First-principles data

[r2SCAN+rVV10] (0001) face of β-Si3N4 bearing 6.0 NH2 and 6.0 NH per 100 Å², reaction N-H* + SiBr4 → N-SiBr3* + HBr (first ligand exchange), A_cell = 1.50 nm² (remark: this method missed its lab check on barriers): activation barrier (from the adsorbed state) = 0.34 eV, transition-state energy (relative to the separated reactants) = -0.11 eV, reverse barrier (from an intermediate) = 0.35 eV
[r2SCAN+rVV10] H:Si(100)-2×1 with both atoms of every dimer singly terminated, reaction Si-H* + La(iPrCp)3 → Si-La(iPrCp)2* + iPrCpH (ligand exchange on a hydrogen-ended surface), A_cell = 1.18 nm² (remark: not checked against measurements; crowded by its periodic images): activation barrier (from the adsorbed state) = 1.21 eV, transition-state energy (relative to the separated reactants) = 0.23 eV, reverse barrier (from the adsorbed products) = 0.09 eV
[r2SCAN+rVV10] hydroxylated anatase TiO2(001) (4.7 terminal OH nm⁻²), reaction O-H* + O-Ti(NEt2)3* → (O)2Ti(NEt2)2* + HNEt2 (later ligand exchange; following O-H* + Ti(NEt2)4 → O-Ti(NEt2)3* + HNEt2; the grafted Ti is bonded to one O of the surface), in-plane supercell area 1.28 nm² (remark: this method missed its lab check on barriers; may be largely strain; the forward barrier counts from a state in which a bond has already changed): activation barrier (from an intermediate) = 0.19 eV, reverse barrier (from an intermediate) = 0.38 eV, overall barrier (largest rise from any state to a later one, desorption included) = 0.38 eV
[HSE06-D3(BJ)//r2SCAN+rVV10 with a ωB97M-V cluster correction] Ge(111), with one H on each top Ge atom, etch step (*Ge)SiI3 + H2O(g) → *GeH + SiI3(OH)(g) (H2O breaking the last Si-Ge back bond), 1.25 nm² cell (remark: r2SCAN+rVV10 missed its lab check on barriers): activation barrier (from the adsorbed state) = 1.90 eV, transition-state energy (relative to the separated reactants) = 1.70 eV, reverse barrier (from the adsorbed products) = 2.29 eV, overall barrier (largest rise from any state to a later one, desorption included) = 1.90 eV
[RPBE//r2SCAN+rVV10] a-SiO2 with 4.1 F/nm², ligand transfer F* + Si(CH3)3(NMe2) → NMe2* + SiF(CH3)3, which hands NMe2 to a top Si atom (originally bonded to 3 O and 1 F), 1.45 nm² slab cell (remark: r2SCAN+rVV10 missed its lab check on barriers; a higher saddle may lie on the way; one patch of a glass that a learned potential made; the surface is metastable, as it has a lower form): activation barrier (from the adsorbed state) = 1.32 eV, transition-state energy (relative to the separated reactants) = 1.85 eV, reverse barrier (from the adsorbed products) = 1.32 eV, overall barrier (largest rise from any state to a later one, desorption included) = 1.85 eV
[HSE06-D3(BJ)//r2SCAN+rVV10 with a ωB97M-V cluster correction] otherwise hydrogen-terminated 4H-SiC(11-20) surface, reaction SiH3CH3(g) → SiH2CH3* + H* (dissociative adsorption; SiH2CH3 goes to the C atom and H to the Si atom) at two bonded surface atoms (bare Si and bare C), A_cell = 1.07 nm² (remark: r2SCAN+rVV10 missed its lab check on barriers): activation barrier (from the adsorbed state) = 0.23 eV, transition-state energy (relative to the separated reactants) = -0.40 eV, reverse barrier = 2.53 eV, overall barrier (largest rise from any state to a later one) = 0.23 eV
[r2SCAN+rVV10] otherwise H-covered Si(110), reaction F* + H* → HF(g) (recombinative desorption) at two top atoms that face each other across a trough (Si-F and Ge-H), 1.25 nm² cell (remark: this method missed its lab check on barriers; the saddle may be that of another motion): activation barrier = 2.83 eV, reverse barrier (from the adsorbed products) = 0.01 eV, overall barrier (largest rise from any state to a later one, desorption included) = 3.04 eV
[ωB97M-V//r2SCAN+rVV10] hydroxylated β-Ga2O3(010) with 5.8 terminal and 5.8 bridging OH/nm², reaction O-H* + AlMe3 → O-AlMe2* + CH4 (first ligand exchange), in-plane supercell area 1.37 nm² (remark: r2SCAN+rVV10 missed its lab check on barriers): activation barrier (from the adsorbed state) = 0.67 eV, transition-state energy (relative to the separated reactants) = -0.86 eV, reverse barrier (from the adsorbed products) = 2.40 eV
[HSE06-D3(BJ)//r2SCAN+rVV10] clean InP(110), reaction Sb (adatom) + P (top layer) → Sb (top layer) + P (adatom) (an adatom's exchange into the top layer), 1.47 nm² cell (remark: not checked against measurements): activation barrier = 1.03 eV, reverse barrier (from an intermediate) = 0.50 eV
[r2SCAN+rVV10] amorphous SnO2, reaction Sn-O + NH3 → Sn-NH2 + H-O of one molecule with one Sn-O bond, at one 2.05 Å bond picked for a low transition state, with the attacked Sn bonded to 5 O, and the leaving O to 3 Sn at angles of 106° and 126° to the bond (remark: barely checked against measurements; a learned potential made the glass; other bonds change too; probably about 0.2 eV too low, to judge by coupled cluster on molecules; the search is unsure in glasses with a metal; includes the molecule's move from another atom, where it may react more easily; the attacked bond doesn't fully break): activation barrier (from the molecule's lowest state beside the bond) = 0.47 eV
[rev-vdW-DF2 on r2SCAN+rVV10 geometries] amorphous InGaZnO4, reaction Zn-O + NH3 → Zn-NH2 + H-O of one molecule with one Zn-O bond, at one 1.97 Å bond picked for a low transition state, with the attacked Zn bonded to 5 O, and the leaving O to 2 Zn, 1 Ga and 1 In at angles of 91°, 104° and 148° to the bond (remark: barely checked against measurements; a learned potential made the glass; other bonds change too; probably about 0.2 eV too low, to judge by coupled cluster on molecules; the search is unsure in glasses with a metal; includes the molecule's move from another atom, where it may react more easily; the attacked bond doesn't fully break; a higher saddle may lie on the way): activation barrier (from the molecule's lowest state beside the bond) = 0.77 eV
[r2SCAN+rVV10] clean InP(110), reaction AlMe3 → AlMe2* + Me* (dissociative adsorption), in-plane supercell area 1.47 nm² (remark: this method missed its lab check on barriers): activation barrier (from the adsorbed state) = 0.46 eV, transition-state energy (relative to the separated reactants) = -0.99 eV, reverse barrier = 0.32 eV
[RPBE//r2SCAN+rVV10] bare wurtzite ZnO(10-10), reaction H2 → H* + H* (dissociative adsorption), A_cell = 1.34 nm² (remark: r2SCAN+rVV10 missed its lab check on barriers): activation barrier (from the adsorbed state) = 0.19 eV, transition-state energy (relative to the separated reactants) = 0.22 eV, overall barrier (largest rise from any state to a later one) = 0.22 eV
[rev-vdW-DF2//r2SCAN+rVV10] hydroxylated monoclinic HfO2(-111), with 2.3 terminal OH and 2.3 bridging OH per nm², reaction O-TiCl3* + H2O → O-TiCl2(OH)* + HCl (co-reactant's ligand exchange; following O-H* + TiCl4 → O-TiCl3* + HCl; the grafted Ti is bonded to two O of the surface), A_cell = 1.31 nm² (remark: r2SCAN+rVV10 missed its lab check on barriers; a higher saddle may lie on the way; the barrier may be largely the molecule's release from another site; the products lie above the transition state; the saddle covers only part of the step): activation barrier (from the adsorbed state) = 1.28 eV, transition-state energy (relative to the separated reactants) = -0.04 eV
[HSE06-D3(BJ)//r2SCAN+rVV10] clean GaAs(110) surface, etch step SOCl2(g) → Cl (on 1 Ga) + SOCl (on 1 As) (SOCl2 breaking its S-Cl bond), A_cell = 1.35 nm² (remark: not checked against measurements; a lower path may exist): activation barrier (from the adsorbed state) = 0.13 eV, transition-state energy (relative to the separated reactants) = -0.60 eV, reverse barrier = 1.25 eV, overall barrier (largest rise from any state to a later one) = 0.13 eV
[rev-vdW-DF2//r2SCAN+rVV10] clean NiO(100), etch step SF6(g) → 2 F (each on 1 Ni) + SF4 (on 1 Ni), where the SF4 is held only through its F, with no bond from its S to the surface (SF6 breaking its S-F bond), 1.38 nm² slab cell (remark: not checked against measurements; a barrierless path may exist; a spin crossing wasn't calculated; a structure isn't fully relaxed; its electronic state is in doubt; no Hubbard U): activation barrier (from the adsorbed state) = -0.06 eV, transition-state energy (relative to the separated reactants) = -0.27 eV, reverse barrier = 1.98 eV, overall barrier (largest rise from any state to a later one) = 0.00 eV
[HSE06-D3(BJ)//r2SCAN+rVV10] glassy HfF4, ligand transfer F* + SiCl(CH3)3 → Cl* + SiF(CH3)3, which hands Cl to a top Hf atom (originally bonded to 6 F), 1.39 nm² slab cell (remark: r2SCAN+rVV10 missed its lab check on barriers; one site of one small amorphous model): activation barrier (from the adsorbed state) = 0.65 eV, transition-state energy (relative to the separated reactants) = -0.20 eV, reverse barrier (from the adsorbed products) = 0.94 eV, overall barrier (largest rise from any state to a later one, desorption included) = 0.94 eV
[r2SCAN+rVV10] Ru(0001) clean surface, reaction Pt(MeCp)Me3 → Pt(MeCp)Me2* + Me* (dissociative adsorption), in-plane supercell area 1.01 nm² (remark: this method missed its lab check on barriers; a barrierless path may exist; a higher saddle may lie on the way; a lower path may exist; the path was followed in a higher electronic state): activation barrier (from the adsorbed state) = 0.90 eV, overall barrier (largest rise from any state to a later one) = 0.90 eV
[r2SCAN+rVV10] H-passivated InN(000-1), reaction GeH4(g) + H* → GeH3* + H2(g) (exchange with a surface group; the molecule's H atom bonds to the surface group's H atom, and the rest of the molecule stays on the surface) at a surface N atom, H-covered to 0.75 monolayer, 1.30 nm² periodic surface cell (remark: not checked against measurements; the saddle covers only part of the step): activation barrier (from the adsorbed state) = 0.98 eV, transition-state energy (relative to the separated reactants) = 0.66 eV, reverse barrier (from the adsorbed products) = 0.63 eV, overall barrier (largest rise from any state to a later one, desorption included) = 0.98 eV
[ωB97M-V//r2SCAN+rVV10] otherwise uncovered (10-10) surface of GaN, reaction CH3* + H* → CH4(g) (recombinative desorption) at two bonded surface atoms (B-CH3 and N-H), in-plane supercell area 1.32 nm² (remark: r2SCAN+rVV10 missed its lab check on barriers): activation barrier = 2.31 eV, reverse barrier (from the adsorbed products) = 2.06 eV
[RPBE//r2SCAN+rVV10] H/GaN(0001), with the reaction site excluded from the H coverage, reaction N2H4(g) + CH3* → N2H3* + CH4(g) (exchange with a surface group; the molecule's H atom bonds to the surface group's C atom, and the rest of the molecule stays on the surface) at a surface Ga atom, H coverage of 3/4 monolayer, adjacent Ga-H group, surface supercell of 1.05 nm² (remark: not checked against measurements): activation barrier (from the adsorbed state) = 1.45 eV, transition-state energy (relative to the separated reactants) = 0.32 eV, reverse barrier (from the adsorbed products) = 1.14 eV